HSE06 gives the (10-1) surface of C30H28Co2N6O10 (P-1) (ending in H (out of CH2) over 3 H (out of C2H3O), C2H2 (out of C3H3), C, 2 N (out of CoHN2), 2 C (out of C2O), CO (out of CNO), 2 H, C (out of CH), H, H, O, H, CH, half a plane of H, CN (out of CNO), C2O, CoHN2, C, C3H2 (out of C3H3) and C2H3O, from the bulk band edges) an electron affinity of 1.68 eV.
HSE06 predicts that a random solid solution of Zr(S1−xOx)2 (x = 0.064) (No. 164) has a gaps to the conduction edge at other points (M) of 1.97 eV and a gaps to the conduction edge at other points (near k = (0, 0.35, 0.33)) of 2.00 eV.
HSE06 predicts that a (110) slab of WSr3O6 (No. 12) (a half-occupied layer of Sr termination above O, from the bulk band edges) has an electron affinity of -0.01 eV.
r2SCAN+rVV10 with HSE06 band edges gives Li substituting for Mg in struvite (NH4MgPO4·6H2O) (remark: further charges may be stable) a transition level above valence band (0/-1) of 2.29 eV and a transition level below conduction band (0/-1) of 4.43 eV.
HSE06 gives a Hf vacancy defect in HfO2 (No. 29) (remark: v_Hf can rearrange into a lower defect) a metastable transition level above valence band (-2/-3) of 2.12 eV and a metastable transition level below conduction band (-2/-3) of 3.97 eV.
r2SCAN+rVV10 with HSE06 band edges gives a Tl-on-S antisite in TlLiS (No. 129) (growth conditions giving the lowest defect formation energy) (remark: further charges may be stable) a formation energy with Fermi level at valence band top (charge -3) of 7.56 eV.
HSE06 gives a pair made of H at an interstitial site and a Ga vacancy defect in ZB GaAs (remark: v_Ga–H_i can rearrange into a lower defect) a transition level above valence band (0/-1) of 0.22 eV, a transition level below conduction band (0/-1) of 1.13 eV, a transition level above valence band (-1/-2) of 0.43 eV and a transition level below conduction band (-1/-2) of 0.92 eV.
r2SCAN gives the (0001) surface of GdCuGe (P63/mmc) (ending in Gd over CuGe) a work function of 3.26 eV.
r2SCAN with HSE06 band edges predicts that In substituting for Zr in ordered Hf0.5Zr0.5O2 (No. 65) (growth conditions giving the lowest defect formation energy) (remark: further charges may be stable) has a formation energy with Fermi level at valence band top (charge +1) of 2.20 eV, a formation energy with Fermi level at valence band top (charge 0) of 1.85 eV and a formation energy with Fermi level at valence band top (charge -1) of 2.48 eV.
r2SCAN gives the (001) surface of Sc5Si2Te (I4/mcm) (ending in half a plane of Te over 2 Sc) a work function of 3.60 eV.
r2SCAN+rVV10 gives a (101) slab of chalcopyrite GaAgSe2 (Se termination above Ga, from the bulk band edges) an ionization energy of 5.71 eV.
r2SCAN with HSE06 band edges predicts that Mg substituting for Sm in SmLi3Sb2 (No. 164) (growth conditions giving the lowest defect formation energy) has a formation energy with Fermi level at valence band top (charge 0) of 0.66 eV and a formation energy with Fermi level at valence band top (charge -1) of 0.67 eV.
HSE06 gives a Cd vacancy defect in CdYCsSe3 (No. 63) (remark: further charges may be stable) a transition level above valence band (+2/0) of 0.36 eV, a transition level below conduction band (+2/0) of 2.78 eV, a transition level above valence band (0/-2) of 1.05 eV and a transition level below conduction band (0/-2) of 2.09 eV.
r2SCAN predicts that a (012) slab of monoclinic TaLaO4 (O termination above 2 O) has a surface energy of 0.97 J/m².
r2SCAN predicts that a (100) slab of arsenopyrite-type RhSb2 (Sb termination above Rh) has an outer atoms move out from slab middle (Sb) of -0.13 Å.
r2SCAN with HSE06 band edges gives H at an interstitial site in Al4BaS7 (No. 31) (growth conditions giving the lowest defect formation energy) a formation energy with Fermi level in mid gap of 1.42 eV.
r2SCAN with HSE06 band edges gives Li substituting for Mg in ZrMg6O8 (No. 225) (growth conditions giving the lowest defect formation energy) (remark: further charges may be stable; The perfect crystal gains by a distortion that a defect or a carrier set off in another calculation, so it is probably unstable at 0 K, and these numbers are for the undistorted form) a formation energy with Fermi level in mid gap of -0.66 eV.
r2SCAN+rVV10 with HSE06 band edges gives Pr substituting for Sn in SnGeS3 (No. 14) (growth conditions giving the lowest defect formation energy) a formation energy with Fermi level at valence band top (charge +1) of -0.21 eV, a formation energy with Fermi level at valence band top (charge 0) of 1.24 eV, a formation energy with Fermi level at valence band top (charge -1) of 2.11 eV and a formation energy with Fermi level at valence band top (charge -2) of 3.35 eV.
r2SCAN+rVV10 with HSE06 band edges gives N substituting for Se in InAsSe3 (No. 12) (4i site at (0.43, 0, 0.81), under the growth conditions most favorable for the defect) (remark: further charges may be stable) a formation energy with Fermi level at valence band top (charge +3) of 2.83 eV, a formation energy with Fermi level at valence band top (charge +2) of 2.45 eV, a formation energy with Fermi level at valence band top (charge +1) of 2.61 eV, a formation energy with Fermi level at valence band top (charge 0) of 2.73 eV and a formation energy with Fermi level at valence band top (charge -1) of 3.05 eV.
r2SCAN gives a (111) slab of SnCu3 (No. 221) (SnCu3 termination above SnCu3) a surface energy of 0.78 J/m².
r2SCAN+rVV10 with HSE06 band edges predicts that a P vacancy defect in NaP15 (No. 2) (Wyckoff position 2i (0.11, 0.91, 0.35)) (remark: further charges may be stable) has a transition level above valence band (+1/0) of 1.28 eV, a transition level below conduction band (+1/0) of 0.76 eV, a transition level above valence band (0/-1) of 1.41 eV and a transition level below conduction band (0/-1) of 0.63 eV.
r2SCAN+U predicts that the (021) surface of LaCoB3O7 (Cmme) (ending in O over 2 Co, from the bulk band edges) has an electron affinity of 2.68 eV.
HSE06 gives Mn substituting for Ge in rutile GeO2 a transition level above valence band (0/-1) of 2.53 eV and a transition level below conduction band (0/-1) of 1.23 eV.
HSE06 predicts that a P vacancy defect in rock-salt LaP (No. 225) (remark: further charges may be stable) has a transition level above valence band (+3/+2) of 0.13 eV, a transition level below conduction band (+3/+2) of 0.00 eV, a transition level above valence band (+2/+1) of 0.13 eV, a transition level below conduction band (+2/+1) of 0.00 eV, a transition level above valence band (+1/0) of 0.13 eV and a transition level below conduction band (+1/0) of 0.00 eV.